{"formula": "AlSe", "sg": "Pnnm", "xc": "r²SCAN", "calculated minimum vertical band gap [eV]": 1.918}
{"formula": "Sr₂ZnCdO₂Se₂", "sg": "Cm", "case": "on the lattice of Sr2ZnCdO2Te2", "xc": "GGA-PBEsol", "frequency of the lowest Γ-point optical mode (negative values denote imaginary frequencies) [cm-1]": 49.46, "mean electronic dielectric constant ε_∞": 5.301, "n_avg (long-wavelength limit, mean over directions)": 2.303}
{"formula": "Nb₄ZnGaC₂", "sg": "P-6m2", "xc": "N12", "ΔE_f [eV per atom]": -0.6}
{"formula": "TiPt₆Pd", "sg": "P4/mmm", "case": "at 10 GPa", "xc": "HSE", "average DOS within approximately ±0.2 eV of the Fermi level [states/eV per atom]": 0.644}
{"formula": "InGaAl₂Sb₄", "sg": "Amm2", "xc": "GGA-PBEsol", "V/N [A^3/atom]": 30}
{"formula": "Sb₄SSe₃Te₂", "sg": "R3m", "xc": "MACE-MPA-0+D3(BJ) (machine-learned potential)", "remark": "without LO-TO splitting", "maximum zone-center phonon frequency (no LO-TO splitting) [cm-1]": 230}
{"formula": "HgZnCdSe₃", "sg": "Cc", "case": "+1% uniaxial strain along [010]", "xc": "HSE", "calculated minimum vertical band gap [eV]": 1.064, "E(ε) − E(0) [meV per atom]": 0.469, "uniaxial stress (tension positive) [GPa]": 0.559}
{"formula": "IrAu₃", "sg": "I4/mmm", "xc": "r²SCAN+rVV10", "ΔE_f [eV per atom]": 0.4}